DFT results

## SrAlF5 (P21/c), Be on Al's site, site 4e at 0.3 0.21 0.66
r²SCAN with HSE06 band edges results
transition level above valence band (+1/0): 1.21 eV
transition level below conduction band (+1/0): 8.61 eV
transition level above valence band (0/-1): 1.85 eV
transition level below conduction band (0/-1): 7.97 eV

## NaVO₂F₂ (P2₁, No. 4), Va_F center, site at 0.36 0.5 0.24, multiplicity 2, Wyckoff letter a
r²SCAN with HSE06 band edges results
remark: further charges may be stable
transition level above valence band (+1/0): 2.50 eV
transition level below conduction band (+1/0): 1.36 eV